evGW0@r2SCAN gives PdP2 (space group C2/c) (-0.8% uniaxial strain along [001]) a calculated lowest direct bandgap of 0.942 eV. MACE-MPA-0 (machine-learned potential) gives Ir$_2$Mg (space group Fd$\bar{3}$m, cubic) a polycrystalline shear modulus in the Voigt-Reuss-Hill approximation of 57.72 GPa, a Hill-averaged Young's modulus of 156.1 GPa, a C$_{11}$ of 229.0 GPa, a C$_{12}$ of 148.8 GPa, a C$_{44}$ of 73.70 GPa and a Voigt-Reuss-Hill Poisson ratio ν$_{VRH}$ of 0.352. r²SCAN predicts that Pt$_2$Si$_2$TiZr (space group P$\bar{4}$m2, tetragonal) (biaxially strained by -4.5% in the (001) plane) (remark: without LO-TO splitting) has a highest Γ-point phonon frequency of 365 cm⁻¹. DFT-LDA predicts that Al$_2$AsBiTe$_4$ (space group P2/m, monoclinic) has a density of states within about 0.2 eV of the Fermi energy of 0.446 states/eV per atom. HSE predicts that RbWF6 (space group R-3) has an average volume per atom of 17.7 Å³/atom. r2SCAN+D3(BJ)-ATM gives CdSSeZn (space group Cm, monoclinic) (remark: without LO-TO splitting) a highest Γ-point phonon frequency of 303 cm⁻¹. GGA-PBEsol gives As$_2$O$_2$SeSr$_2$Te$_2$ (space group C2/m, monoclinic) (remark: doubtful) a mean high-frequency relative permittivity of 16.46 and a n$_∞$ (orientational average) of 4.058. r²SCAN gives SrHfV2O8 (space group C2/m) (-1.5% uniaxial strain along [001]) (remark: without LO-TO splitting) a highest Γ-point phonon frequency of 975 cm⁻¹. HSE gives Ga$_2$O$_6$Pb$_3$ (space group I4/mmm, tetragonal) a calculated lowest direct bandgap of 2.545 eV. SevenNet-l3i5 (machine-learned potential) predicts that CuRuZnZr (space group Pmmm, orthorhombic) (remark: doubtful: it relaxed to a cell whose proportions differ from the given one's by over 8%) has an average volume per atom of 15.7 Å³/atom. r²SCAN predicts that Pt$_3$Ta (space group Pm$\bar{3}$m, cubic) has a calculated band-gap energy of 0.00 eV. MACE-MPA-0 (machine-learned potential) predicts that Ag$_2$Sb (space group Fm$\bar{3}$m, cubic) has a bulk modulus B of 56 GPa.